{"formula": "Si(100)-(2×1):H with one H per dimer atom versus amorphous SiO2 with 4.1 OH nm⁻²", "case": "initial uptake of HfCl4 after the inhibitor (dimethylamino)trimethylsilane (100 Pa; a layer with a one-molecule gap in each cell wherever it stays), precursor at 10 Pa", "xc": "transition-state theory on r²SCAN+rVV10 (no better than guessing on published processes)", "remark": "this method missed its lab check on sticking probabilities; first steps on ideal surfaces, not a film's selectivity; one patch of a glass that a learned potential made; the limits are for a further step that takes 1 s or no time; the slab has a lower form; this approach missed its lab check on selectivity; uptake on SiO2 may be too high", "lower limit on log10 of the uptake rate on H-terminated Si normalized to that on SiO2 at 150 °C": -18.6, "lower limit on log10 of the uptake rate on H-terminated Si normalized to that on SiO2 at 250 °C": -15.1, "upper bound on log10 of the ratio of the uptake rate on H-terminated Si to that on SiO2 at 150 °C": -12.2, "upper bound on log10 of the ratio of the uptake rate on H-terminated Si to that on SiO2 at 250 °C": -9.9}